Simulation summary

When Ta$_{3}$Co$_{4}$Ge$_{2}$Si$_{2}$ [Immm] is calculated with r2SCAN meta-GGA, the bulk modulus K is 230 GPa. When C$_{18}$H$_{19}$F$_{2}$FeN$_{6}$O$_{3}$S$_{2}$ [Cc] is calculated with r2SCAN+rVV10 (remark: doubtful: the run may have ended in a false, metastable or unconverged electronic or spin state), the bulk modulus K is 17 GPa. We ran PET-MAD-S 1.6 (machine-learned potential) on MgSn$_{2}$Sb$_{2}$ [Cmc2$_{1}$] and found that its bulk modulus K is 34 GPa. We ran PET-MAD-S 1.6 (machine-learned potential) on Sr6SnSiNF [F-43m] and found that its bulk modulus K is 41 GPa. When Ta2Co2GeSi [Pmc21] is calculated with MACE-MPA-0 (machine-learned potential), the bulk modulus K is 256 GPa. When Al$_{7}$N$_{2}$P$_{2}$As$_{3}$ [Cm] is calculated with GGA-PBEsol, the bulk modulus K is 95 GPa. When Zn3As2 [P-3m1] is calculated with GGA-PBEsol, the bulk modulus K is 74 GPa. When Co$_{3}$Ru$_{2}$ [P4/mmm] is calculated with MACE-MPA-0 (machine-learned potential), the bulk modulus K is 243 GPa.